According to r2SCAN+rVV10, sodium gold selenide (NaAuSe2) in P2_1/c has a crystallographic density Dx of 6.66 g cm⁻³, a decomposition energy ΔEd (compound minus competing phases) of -45 meV/atom and a cohesive energy Ec of 3.17 eV per atom.
According to r2SCAN, Ag2Ca(CO3)2 in R-3 has a net spin moment of 0.00 Bohr magnetons per atom.
At the r2SCAN level, B2O3 in P6_1 shows a net spin moment of 0.00 Bohr magnetons per atom.
At the r2SCAN level, ruthenium iridium oxide (RuIrO4) in I4_1md shows a net spin moment of 0.00 Bohr magnetons per atom.
According to the learned potential PET-OMATPES, at its own relaxed structure and not DFT's, Mg2Cr2Si2C in I4/mmm has a MLIP-relaxed volume of 14.73 A^3/atom, a MLFF-predicted E_form after MLFF relaxation of -0.133 eV per atom and a ML-potential decomposition energy (negative if stable, all structures relaxed with the same potential) of 112 meV/atom.
At the r2SCAN level, Ta2O3Cl3 in P4/mmm shows a net spin moment of 0.00 Bohr magnetons per atom.
At the PBE level, ZnTe in R3c shows a net spin moment of 0.00 Bohr magnetons per atom.
At the PBE level, Ni2Be5N2 in Immm shows a computed VBM–CBM gap of 0.00 eV.
At the r2SCAN+rVV10 level, Cs2HgOBr2 in C2/m shows a crystallographic density Dx of 5.42 g cm⁻³, a decomposition energy ΔEd (compound minus competing phases) of 48 meV/atom and a cohesive energy Ec of 2.83 eV per atom.
According to r2SCAN, lithium titanium chloride (Li4Ti3Cl8) in R3m (non-spin-polarized) has a V/N of 17.6 A^3/atom.
At the r2SCAN+rVV10 level, silver bismuth telluride (AgBiTe2) in P2_1/m shows a ΔEf of -0.17 eV per atom.
According to r2SCAN, cesium magnesium manganese telluride (Cs2MgMn2Te4) in P4_2/nnm has a crystallographic density Dx of 4.60 g cm⁻³, a decomposition energy ΔEd (compound minus competing phases) of 34 meV/atom and a cohesive energy Ec of 3.09 eV per atom.